First-principles data

formula, space group, functional, result
BiO2, I41/amd, DFT (r2SCAN), nearest-neighbour Bi–O distance 2.22 Å
ZrSb, P213, DFT (r2SCAN), free-carrier plasma energy without interband screening 3.80 eV; first (lowest) plasmon energy 17.26 eV; solar absorptance αs (opaque) 51 %; daylight transmission at 10 nm thickness 26 %; mean imaginary dielectric constant ε₂ due to interband transitions at wavelengths of 800 to 2500 nm 18
Al2Pd2Ir, #65, DFT (r2SCAN), mean Ir Bader volume 22.9 Å^3; mean Pd Bader volume 20.0 Å^3; mean Al Bader volume 4.7 Å^3
Ga2Au8Ca, #12, DFT (r2SCAN), Ca 3d PDOS at EF (states/eV/Ca atom) 0.20; Au 5d PDOS at EF (states/eV/Au atom) 0.071; Ga 4s PDOS at EF (states/eV/Ga atom) 0.12; Ga 4p PDOS at EF (states/eV/Ga atom) 0.32
AlPaVO6, P312, hybrid DFT (HSE06), size of the largest magnetic moment inside any vanadium atomic sphere 0.78 Bohr magnetons
WNb14Ge, #65, DFT (r2SCAN), N(EF) with SOC 1.02 per eV per atom
C3H12B5NO10, #2, r²SCAN+rVV10, average C Bader charge 0.05 e; average H Bader charge 0.37 e; average B Bader charge 2.43 e; average O Bader charge -1.56 e; average N Bader charge -1.16 e
GaCuLa2S5, #36, DFT (r2SCAN), Cu-site Vzz 7.66 ×10²¹ V/m²; asymmetry parameter of the electric field gradient at Cu 0.10; absolute value of the nuclear quadrupole coupling constant of copper 40.8 MHz; highest ν_NQR(Cu) 20.4 MHz; Ga-site Vzz -2.56 ×10²¹ V/m²; asymmetry parameter of the electric field gradient at Ga 0.97
C3H8ON2, #18, r²SCAN+rVV10, absolute value of the nuclear quadrupole coupling constant of nitrogen 4.72 MHz; highest ν_NQR(N) 3.88 MHz
Ir2Mg2La, #139, DFT (r2SCAN), number of electrons in occupied 5d states per La atom 2.1; band center ε_5d − EF of occupied La states -2.86 eV; number of electrons in occupied 4f states per La atom 0.2; band center ε_4f − EF of occupied La states -2.05 eV; number of electrons in occupied 5d states per Ir atom 8.4; band center ε_5d − EF of occupied Ir states -2.36 eV
AgLiF4, #15, hybrid DFT (HSE06), calculated energy gap 3.4 eV
ScLaTeO6, #163, DFT (r2SCAN), absolute value of the nuclear quadrupole coupling constant of scandium 14.2 MHz; highest ν_NQR(Sc) 3.04 MHz; Te-site Vzz 1.17 ×10²¹ V/m²; asymmetry parameter of the electric field gradient at Te 0.00; O-site Vzz 10.2 ×10²¹ V/m²; asymmetry parameter of the electric field gradient at O 0.16